## CO<sub>2</sub> on the bare iridium (111) surface, coverage 0.98 per nm², intact
r²SCAN+rVV10 results
adsorption-induced deformation energy of the surface: 0.00 eV
E(adsorbate in adsorbed geometry) − E(relaxed free adsorbate): 0.00 eV
interaction energy between the distorted adsorbate and distorted surface: -0.26 eV
nonlocal correlation contribution to the adsorption energy (dispersion): -0.18 eV
change in zero-point energy upon adsorption: 0.01 eV
maximum adsorbate vibrational wavenumber (harmonic approximation): 2385 cm⁻¹

## free-standing 2H-WSe<sub>2</sub> monolayer with Cr at the Se site
HSE results
remark: such values missed their lab check
trap level E<sub>t</sub> − E<sub>v</sub> (+/0): 0.43 eV
trap depth E<sub>c</sub> − E<sub>t</sub> (+/0): 1.64 eV
charge-state transition energy E(+1/0) on the absolute vacuum scale: -5.04 eV
trap level E<sub>t</sub> − E<sub>v</sub> (0/−): 1.39 eV
trap depth E<sub>c</sub> − E<sub>t</sub> (0/−): 0.69 eV
charge-state transition energy E(0/-1) on the absolute vacuum scale: -4.08 eV

## HfCp(NMe2)3 adsorbed on hydroxylated wurtzite ZnO(10-10), with 3.0 terminal OH, 3.0 bridging OH and 3.0 H2O per nm², coverage 0.75 per nm², intact
r²SCAN+rVV10 results
remark: at best metastable, as a reacted form is lower in r2SCAN+rVV10
Q<sub>Bader</sub>(adsorbate), net: 0.05 e
adsorption-induced vacuum level shift: -0.22 eV

## diamond-cubic Ge in Fd-3m, Si<sub>Ge</sub> defect
r²SCAN results
net atomic charge of Si from Bader analysis, defect charge state 0: 0.31 e